Computed values

Task: estimate the DFT (r2SCAN) result for Ti$_{2}$RuNiAl$_{2}$ in No. 187.
Answer: near-Fermi-level density of states (DOS, window half-width ≈ 0.2 eV) 0.697 states/eV per atom, Drude ħω_p (rms average over x, y and z) 3.847 eV, intraband plasma energy for polarisation parallel to the basal plane 3.650 eV, c-axis Drude plasma frequency 4.212 eV, bulk resistivity × MFP, directional mean 12.06 10⁻¹⁶ Ω m² and resistivity–mean free path product in the basal plane 13.33 10⁻¹⁶ Ω m²

Task: estimate the r²SCAN+SOC result for ScZrIr2 in Cmmm.
Answer: near-Fermi-level density of states (DOS, window half-width ≈ 0.2 eV) 0.479 states/eV per atom and average band velocity magnitude at E$_{F}$ 5.317 10⁵ m/s

Task: estimate the r²SCAN+rVV10 result for WCo$_{2}$Ni in No. 123.
Answer: near-Fermi-level density of states (DOS, window half-width ≈ 0.2 eV) 0.489 states/eV per atom and average band velocity magnitude at E$_{F}$ 2.469 10⁵ m/s

Q: What does DFT (r2SCAN) give for TaW in Cmme?
A: The near-Fermi-level density of states (DOS, window half-width ≈ 0.2 eV) is 0.669 states/eV per atom, the average band velocity magnitude at E$_{F}$ is 6.095 10⁵ m/s, the Drude ħω_p (rms average over x, y and z) is 7.184 eV and the bulk resistivity × MFP, directional mean is 7.244 10⁻¹⁶ Ω m².

Task: estimate the r²SCAN-L result for CaZnGe in No. 129.
Answer: near-Fermi-level density of states (DOS, window half-width ≈ 0.2 eV) 0.152 states/eV per atom

Q: What does SG4 give for ScNiAl in No. 194?
A: The near-Fermi-level density of states (DOS, window half-width ≈ 0.2 eV) is 0.560 states/eV per atom.

Task: estimate the hybrid DFT (HSE06) result for CoNi$_{7}$ in No. 225 (on the lattice of CoIr7).
Answer: near-Fermi-level density of states (DOS, window half-width ≈ 0.2 eV) 0.277 states/eV per atom, spin polarization ratio near the Fermi energy -4.26 % and largest atomic spin magnetic moment 2.543 μB

Q: What does HSE12 give for ZrRuAl in No. 189?
A: The near-Fermi-level density of states (DOS, window half-width ≈ 0.2 eV) is 0.521 states/eV per atom.

Q: What does DFT (LDA) give for Mg3Au2Cu in Cmmm (on the lattice of Mg3Ir2Cu)?
A: The near-Fermi-level density of states (DOS, window half-width ≈ 0.2 eV) is 0.261 states/eV per atom.

Task: estimate the DFT-PBEsol result for HfCoGe$_{2}$ in No. 129.
Answer: near-Fermi-level density of states (DOS, window half-width ≈ 0.2 eV) 0.524 states/eV per atom, Hill shear modulus 84.52 GPa, VRH Young's modulus 212.3 GPa, elastic constant C$_{11}$ 235.5 GPa, elastic constant C$_{12}$ 100.3 GPa and elastic constant C$_{13}$ 108.9 GPa

Q: What does DFT (LDA) give for ScTiO in No. 129?
A: The near-Fermi-level density of states (DOS, window half-width ≈ 0.2 eV) is 0.778 states/eV per atom.

Q: What does vdW-DF3-opt2 give for NbTi$_{3}$Si$_{4}$ in No. 25?
A: The near-Fermi-level density of states (DOS, window half-width ≈ 0.2 eV) is 0.508 states/eV per atom.

Q: What does PBEsol+SOC give for WMn2Pt in P4/mmm?
A: The near-Fermi-level density of states (DOS, window half-width ≈ 0.2 eV) is 0.802 states/eV per atom, the largest atomic spin magnetic moment is 1.147 μB and the maximum magnitude of the site-projected orbital moment is 0.018 μB.

Task: estimate the optB88-vdW result for BaZnGe in No. 194 (+2.4% biaxial strain in the (0001) plane, other dimensions held).
Answer: near-Fermi-level density of states (DOS, window half-width ≈ 0.2 eV) 0.230 states/eV per atom

Q: What does DFT-PBEsol give for Ba$_{2}$YZrO$_{6}$ in No. 12?
A: The near-Fermi-level density of states (DOS, window half-width ≈ 0.2 eV) is 1.062 states/eV per atom.

Task: estimate the hybrid DFT (HSE06) result for copper germanium telluride (Cu$_{2}$GeTe$_{3}$) in No. 44 (-2% biaxial strain in the (010) plane).
Answer: near-Fermi-level density of states (DOS, window half-width ≈ 0.2 eV) 0.053 states/eV per atom, energy difference ΔE with respect to the unstrained lattice 7.091 meV atom⁻¹ and average in-plane stress (tensile positive) -2.148 GPa

Task: estimate the MS0 result for La$_{2}$ZnSi in No. 225 (on the lattice of La2AgSi).
Answer: near-Fermi-level density of states (DOS, window half-width ≈ 0.2 eV) 0.622 states/eV per atom and average band velocity magnitude at E$_{F}$ 4.057 10⁵ m/s

Q: What does DFT (LDA) give for YScCS in No. 187?
A: The near-Fermi-level density of states (DOS, window half-width ≈ 0.2 eV) is 0.076 states/eV per atom.

Q: What does hybrid DFT (HSE06) give for MoTa$_{2}$VC$_{2}$ in No. 6?
A: The near-Fermi-level density of states (DOS, window half-width ≈ 0.2 eV) is 0.348 states/eV per atom.

Q: What does DFT (LDA) give for AgPtPd$_{2}$ in No. 123 (on the lattice of MgPtPd2) (remark: doubtful)?
A: The near-Fermi-level density of states (DOS, window half-width ≈ 0.2 eV) is 1.008 states/eV per atom and the average band velocity magnitude at E$_{F}$ is 3.404 10⁵ m/s.

Task: estimate the DFT (r2SCAN) result for PdFeOTe in No. 129 (at 1.5 GPa) (remark: doubtful: it relaxed to a cell whose proportions differ from the given one's by over 8%).
Answer: near-Fermi-level density of states (DOS, window half-width ≈ 0.2 eV) 0.441 states/eV per atom, spin polarization ratio near the Fermi energy -28.69 % and largest atomic spin magnetic moment 3.806 μB

Task: estimate the hybrid DFT (HSE06) result for Ti$_{3}$MoSi$_{2}$ in No. 65.
Answer: near-Fermi-level density of states (DOS, window half-width ≈ 0.2 eV) 0.641 states/eV per atom

Q: What does MS-B86bl give for Ti$_{2}$Ru$_{3}$Al in No. 123?
A: The near-Fermi-level density of states (DOS, window half-width ≈ 0.2 eV) is 0.435 states/eV per atom.

Task: estimate the DFT (LDA) result for MoPtNi$_{2}$ in No. 119.
Answer: near-Fermi-level density of states (DOS, window half-width ≈ 0.2 eV) 0.796 states/eV per atom and average band velocity magnitude at E$_{F}$ 3.015 10⁵ m/s

Q: What does DFT-PBEsol give for Ni$_{5}$Pb in No. 65?
A: The near-Fermi-level density of states (DOS, window half-width ≈ 0.2 eV) is 1.502 states/eV per atom, the spin polarization ratio near the Fermi energy is -20.17 %, the Hill shear modulus is 60.10 GPa, the VRH Young's modulus is 162.5 GPa, the largest atomic spin magnetic moment is 0.121 μB and the Poisson's ratio (Voigt–Reuss–Hill average) is 0.352.

Task: estimate the r²SCAN+rVV10 result for Cu$_{2}$Ga$_{2}$S$_{5}$ in No. 164.
Answer: near-Fermi-level density of states (DOS, window half-width ≈ 0.2 eV) 0.465 states/eV per atom

Task: estimate the hybrid DFT (HSE06) result for Rh$_{2}$ZnIn in No. 123 (-2% biaxial strain in the (110) plane).
Answer: near-Fermi-level density of states (DOS, window half-width ≈ 0.2 eV) 0.258 states/eV per atom, average band velocity magnitude at E$_{F}$ 7.671 10⁵ m/s, energy difference ΔE with respect to the unstrained lattice 13.56 meV atom⁻¹ and average in-plane stress (tensile positive) -7.610 GPa

Task: estimate the DFT-PBEsol result for ZrNiCuAl in F-43m.
Answer: near-Fermi-level density of states (DOS, window half-width ≈ 0.2 eV) 0.441 states/eV per atom, average band velocity magnitude at E$_{F}$ 3.764 10⁵ m/s, Hill shear modulus 51.85 GPa, VRH Young's modulus 139.8 GPa, elastic constant C$_{11}$ 205.9 GPa and elastic constant C$_{12}$ 127.8 GPa

Task: estimate the rSCAN result for TiRuCoGa in No. 216.
Answer: near-Fermi-level density of states (DOS, window half-width ≈ 0.2 eV) 0.117 states/eV per atom

Q: What does DFT (r2SCAN) give for ordered Sn$_{0.5}$Ge$_{0.25}$Si$_{0.25}$ in No. 25 (at 0.5 GPa)?
A: The near-Fermi-level density of states (DOS, window half-width ≈ 0.2 eV) is 0.034 states/eV per atom.

Q: What does vdW-DF3-opt1 give for Ba$_{2}$Cu$_{2}$In in No. 71?
A: The near-Fermi-level density of states (DOS, window half-width ≈ 0.2 eV) is 0.663 states/eV per atom.

Q: What does hybrid DFT (HSE06) give for ScSbTe in P4/nmm (on the lattice of ScSbSe)?
A: The near-Fermi-level density of states (DOS, window half-width ≈ 0.2 eV) is 0.304 states/eV per atom.